Computed values

With PBEsol, we obtain for MoNi7 [Fm-3m] a lowest zone-center optical phonon frequency (negative if imaginary) of 115.5 cm^-1.

Calculations on CoNi2 [C2/m] with MEAM (force field) yield a lowest zone-center optical phonon frequency (negative if imaginary) of 191.7 cm^-1.

Calculations on C14H14N4O6 [P-1] with rVV10 yield a lowest zone-center optical phonon frequency (negative if imaginary) of 44.29 cm^-1.

Calculations on BaMg2Si2O7 [C2/c] (+2% uniaxial strain along [100], other dimensions held) with r2SCAN yield a lowest zone-center optical phonon frequency (negative if imaginary) of 55.07 cm^-1, a mean clamped-ion dielectric constant of 2.721 and a static refractive index n(0) averaged over directions of 1.650.